[PBEsol ΔSCF on HSE06 geometries] SiO2 on Si(001) under 1.5% biaxial compression, Si atom (bonded to 4 O at 1.60 to 1.62 Å; 1.1 Å into the amorphous SiO2 from the interface) in a stack (remark: atoms' shifts narrowly missed their lab check; one small model of the interface; the frozen core made Si's shifts 12% too large in test molecules; includes this model's interface dipole): Si 2p core-level shift with respect to the mean binding energy in the silicon interior = 3.29 eV, initial-state Si 2p core-level shift with respect to the average line position in the Si interior = 1.44 eV, final-state term of ΔEB(Si 2p) relative to the mean line in the Si interior = 1.85 eV